L12-ordered Au₃Cu, under biaxial strain of +1.5% in the (001) plane; PBE; near-Fermi-level density of states (DOS, window half-width ≈ 0.2 eV) 0.259 states/eV per atom; mean Fermi speed 9.163 10⁵ m/s; elastic strain energy 2.525 meV/atom; average in-plane stress (tensile positive) 1.467 GPa
Hf2ZrSe6 (Immm); PBEsol; near-Fermi-level density of states (DOS, window half-width ≈ 0.2 eV) 0.352 states/eV per atom
ordered Cu₂Sb₀.₅As₀.₅ (P4mm), under biaxial strain of +0.75% in the (001) plane; PBE+D3(BJ); near-Fermi-level density of states (DOS, window half-width ≈ 0.2 eV) 0.339 states/eV per atom
Co₆Pd (C2/m); PBE; near-Fermi-level density of states (DOS, window half-width ≈ 0.2 eV) 1.028 states/eV per atom; spin polarization near E_F -72.90 %; largest atomic spin magnetic moment 1.759 μB
Bi2TeSe (R-3m); r2SCAN; near-Fermi-level density of states (DOS, window half-width ≈ 0.2 eV) 0.510 states/eV per atom
NbMoCN (P3m1), under biaxial strain of -2.4% in the (0001) plane; AM05; near-Fermi-level density of states (DOS, window half-width ≈ 0.2 eV) 0.234 states/eV per atom; elastic strain energy 27.63 meV/atom; average in-plane stress (tensile positive) -18.21 GPa
In₂Ag₃Bi₂ (C2/m); r2SCAN; near-Fermi-level density of states (DOS, window half-width ≈ 0.2 eV) 0.347 states/eV per atom
AuSe (gold monoselenide) (P6₃/mmc); LDA; near-Fermi-level density of states (DOS, window half-width ≈ 0.2 eV) 0.656 states/eV per atom
AgPd (P3m1), +1.2% biaxial strain in the (11-20) plane; PBE; near-Fermi-level density of states (DOS, window half-width ≈ 0.2 eV) 0.754 states/eV per atom; mean Fermi speed 4.274 10⁵ m/s; elastic strain energy 2.802 meV/atom; average in-plane stress (tensile positive) 2.270 GPa
ScPb₃B₃ (R3m); LDA; near-Fermi-level density of states (DOS, window half-width ≈ 0.2 eV) 0.622 states/eV per atom
ordered Sn₀.₂₅Ge₀.₇₅ (R3m), under biaxial strain of -1% in the (0001) plane; LAK (remark: doubtful: the k-mesh, or the interpolation on it, may be too coarse); near-Fermi-level density of states (DOS, window half-width ≈ 0.2 eV) 0.015 states/eV per atom
ZrMoGeSi₃ (Amm2), ε_[100] = -2.25%, uniaxial; PBEsol; near-Fermi-level density of states (DOS, window half-width ≈ 0.2 eV) 0.391 states/eV per atom; elastic strain energy 7.502 meV/atom; uniaxial normal stress (compression negative) -6.817 GPa
RuNiAl2 (P4/mmm); LAK; near-Fermi-level density of states (DOS, window half-width ≈ 0.2 eV) 0.327 states/eV per atom; mean Fermi speed 5.572 10⁵ m/s
AuSiAs (F-43m); r2SCAN; near-Fermi-level density of states (DOS, window half-width ≈ 0.2 eV) 0.284 states/eV per atom
AgCuAl (C2/m), +3% biaxial strain in the (001) plane, other dimensions held; r2SCAN; near-Fermi-level density of states (DOS, window half-width ≈ 0.2 eV) 0.237 states/eV per atom; average in-plane stress (tensile positive) 6.726 GPa
Pt₂Mg₃ (P6₃/mmc); r2SCAN; near-Fermi-level density of states (DOS, window half-width ≈ 0.2 eV) 0.391 states/eV per atom